Simulation summary

We ran RPBE//rev-vdW-DF2 on the reaction Ru(PF3)5(g) + 15/2 N2H4(g) → Ru(s) + 15/2 N2(g) + 5 PH3(g) + 15 HF(g) (remark: this method missed its lab check, putting depositions too far uphill) and found that its ΔE$_{rxn}$ (electronic) is 3.64 eV, its free energy change of the reaction at 200 °C, 1 bar of each gas is -12.31 eV, its free energy change of the reaction at 300 °C, 1 bar of each gas is -15.08 eV and its free energy change of the reaction at 400 °C, 1 bar of each gas is -17.87 eV.

When the reaction 3 MoO2Cl2(g) → Mo(s) + 2 MoOCl3(g) + 2 O2(g) is calculated with RPBE//rev-vdW-DF2 (remark: this method missed its lab check, putting depositions too far uphill), the ΔE$_{rxn}$ (electronic) is 10.39 eV, the free energy change of the reaction at 200 °C, 1 bar of each gas is 9.43 eV, the free energy change of the reaction at 300 °C, 1 bar of each gas is 9.24 eV and the free energy change of the reaction at 400 °C, 1 bar of each gas is 9.05 eV.